{"compound": "Σ17 [1-10](223) symmetric tilt grain boundary in CsCl-type RuAl", "method": "GGA-PBEsol", "remark": "not checked against measurements", "grain boundary energy [J/m²]": 1.523}
{"compound": "atomic O adsorbed on fluorinated α-Al2O3(0001), with 5.1 terminal F and 5.1 bridging F per nm²", "system": "0.73/nm² coverage", "method": "r2SCAN+rVV10", "remark": "not checked against measurements; a bond of the surface opens", "adsorption energy (negative if bound) [eV]": -1.33, "adsorption energy (against half a free O2 molecule) [eV]": 1.50}
{"compound": "β-Si3N4(0001) with 6.0 NH2 and 6.0 NH per nm²", "system": "band of the rock of CH3 bonded to Si (mixed with the bend of NH bonded to two Si; the 3rd highest in wavenumber of 3 such; 2 modes per cell) at the reacting site after the step N-H* + SiMe3Cl → N-SiMe3* + HCl, 1.5 nm² cell", "method": "r2SCAN+rVV10", "remark": "not checked against measurements; the product may have lower forms; less sure, as it couples to atoms that were held", "infrared intensity (per cell, field normal to the surface) [km/mol]": 0.5}
{"compound": "tetragonal LaC2", "space_group": "I4/mmm", "system": "r2SCAN-relaxed structure", "method": "LAK", "product ρλ of resistivity and mean free path (constant mean free path, along a) [×10⁻¹⁶ Ω m²]": 15.0, "product ρλ of resistivity and mean free path (constant mean free path, along c) [×10⁻¹⁶ Ω m²]": 9.60, "product ρλ of resistivity and mean free path (constant mean free path, from the conductivity's mean over directions) [×10⁻¹⁶ Ω m²]": 12.6}
{"compound": "O dopant at a symmetric tilt grain boundary in bcc Mo (Σ17, boundary plane (530), rotation axis [001])", "system": "interstitial solute, 3.46×10¹⁴ atoms/cm²", "method": "PBEsol + Landauer transport", "remark": "the same calculation in r2SCAN missed its lab check on pure metals' clean boundaries; the solute changed the boundary's structure; may not be converged", "specific resistance added to the clean boundary's [fΩ m²]": 0.22, "specific resistance [fΩ m²]": 1.03, "mean electron reflection probability [%]": 56.0, "Landauer conductance per area [×10¹⁵ S/m²]": 0.5434}
{"compound": "polar orthorhombic (Pca21) Hf0.5Zr0.5O2 with Y on 18.8% of the cation sites and compensating vacancies on 4.69% of the O sites", "system": "stress-free, one quasi-random Hf13Zr13Y6O61 cell", "method": "r²SCAN", "remark": "not checked against measurements; the polar phase is strongly distorted; a more distorted form of the stress-free polar phase is lower", "mean optical permittivity": 4.63}
{"compound": "elementary step CH3NCCH* + O* → CH2NCCH* + OH* on Ru(10-11)", "method": "optB88-vdW//rev-vdW-DF2", "remark": "the same calculation in rev-vdW-DF2 missed its lab check", "activation barrier from the separately adsorbed reactants [eV]": 1.62}
{"compound": "reaction BiS(g) → Bi(g) + S(g)", "method": "ωB97M-V//ωB97X-D3(BJ)", "remark": "not checked against measurements", "bond dissociation energy at 0 K [eV]": 3.30}
{"compound": "gaseous MoO(OSi(OSiH3)3)Br2F", "method": "ωB97X-D3(BJ)", "dipole moment [D]": 3.09}
{"compound": "α-cristobalite SiO2(101) terminated by 4.9 non-geminal single silanol groups per nm²", "system": "reaction O-H* + CoCp2 → O-Co(C5H5)* + CpH (first ligand exchange), 1.63 nm² supercell", "method": "RPBE//r2SCAN+rVV10", "remark": "not checked against measurements", "adsorption energy before reaction (negative if bound) [eV]": 0.27, "reaction energy (from the separated reactants to the adsorbed products, before desorption) [eV]": 0.82}
{"compound": "unsupported 4-cation-layer Hf0.5Zr0.5O2 (112) slab cleaved from the tetragonal P42/nmc phase", "system": "hkl relative to a 3.6 Å × 3.6 Å × 5.2 Å cell, alternating Hf and Zr cation planes, unpassivated", "method": "r2SCAN+rVV10", "remark": "this method missed its lab check; the film left that phase as it relaxed, and what it became depends on the search", "change from the bulk in the spacing between cation layers 1 and 2 (counted from the surface, mean of both faces) [%]": -35.8, "change from the bulk in the spacing between cation layers 2 and 3 (counted from the surface, mean of both faces) [%]": 41.9}
{"compound": "oxygen vacancy in amorphous indium–gallium–zinc oxide (In:Ga:Zn atomic ratio 5:1:3)", "system": "model 6 (168 atoms/cell)", "method": "HISS + transition-state theory with r2SCAN prefactors", "remark": "a learned potential made the glass; not checked against measurements", "log10 of the defect's diffusivity in cm²/s (charge +2, at 100 °C)": -20.7, "log10 of the defect's diffusivity in cm²/s (charge +2, at 200 °C)": -16.2, "log10 of the defect's diffusivity in cm²/s (charge +2, at 300 °C)": -13.3, "log10 of the defect's diffusivity in cm²/s (charge +2, at 400 °C)": -11.3}